r2SCAN predicts that Ag2GaAlO4 (space group P2/c) has a formation energy of -1.80 eV atom⁻¹.
the study of doping limits (r2SCAN, against HSE06's band edges) gives alpha-strontium metatantalate an n-type Fermi-level pinning position below the conduction band edge of -0.50 eV, a p-type Fermi-level pinning energy above the valence-band maximum of 1.63 eV and a doping limit (lesser of n-type and p-type) of -0.50 eV.
HSE06 predicts that triclinic BBi16FO39S7 (space group P1) (non-spin-polarized) has a formation energy of -1.26 eV atom⁻¹.
r2SCAN gives trigonal ordered Hf0.5Zr1.5C (space group P-3m1) (non-spin-polarized) a formation energy of -0.70 eV atom⁻¹.
r2SCAN+rVV10 predicts that monoclinic AgInSe3Zn (space group Cm) has a shear modulus G of 17 GPa and a Young modulus of 46 GPa.
r2SCAN predicts that Pu3Co (space group Cmcm) has a bulk modulus of 46 GPa.
r2SCAN+U predicts that monoclinic F7LiMn2 (space group C2/c) has a shear modulus G of 32 GPa and a Young modulus of 78 GPa.
r2SCAN gives rhombohedral GaLi4Pd3 (space group R-3m) a formation energy of -0.50 eV atom⁻¹.
r2SCAN predicts that monoclinic AsIn3Se3 (space group Cm) has an ε_∞ (r2SCAN) of 7.97.
r2SCAN gives the (101) surface of chalcopyrite InAlAs2 (space group I-42d) a specific surface energy of 0.91 J/m^2.
r2SCAN+rVV10 gives triclinic As7Hg8MoP8 (space group P1) a largest site-resolved magnetic moment of 1.69 μB, a net magnetization of 0.00 T and an energy of the lowest non-ferromagnetic order relative to the ferromagnetic state of -13 meV per magnetic atom.
RPBE predicts that the (001) face of tetragonal Be2Mo2Ta (space group P4/mbm) (slab: large) has an E_ads(N) from RPBE of -2.50 eV, an E_ads(O) from RPBE of -2.29 eV and a ΔE_N* − ΔE_O* (RPBE) of -0.206 eV.